transition-state theory on r2SCAN+rVV10 predicts that bis(ethylcyclopentadienyl)ruthenium adsorbed on bare TaN(100) (cubic, distorted) (1.54 nm² cell, gas at 10 Pa) (remark: not checked against measurements; a structure isn't fully relaxed; the ideal slab's distortion is peculiar to this cell) has a log10 of the equilibrium site occupancy (fraction of sites) by the intact molecule at 250 °C, neglecting reactions of -2.7.

transition-state theory on r2SCAN+rVV10 predicts that the reaction MoOCl3* + H2 → MoHOCl2* + HCl on amorphous MoO3 with 4.1 OH per nm² (a model of molybdenum's native oxide), carrying the product of MoOCl4 → MoOCl3* + Cl* (1.46 nm² cell, gas at 10 Pa) (remark: not checked against measurements; a higher saddle may lie on the way; a lower path may exist; one patch of a glass that a learned potential made; the precursor's own reaction is doubtful) has a log10 of net reaction events per site per second at 150 °C, disregarding competing reactions of -13.7, a log10 of net reaction events per site per second at 250 °C, disregarding competing reactions of -10.6, a log10 of net reaction events per site per second at 350 °C, disregarding competing reactions of -8.5 and a log10 of net reaction events per site per second at 450 °C, disregarding competing reactions of -7.0.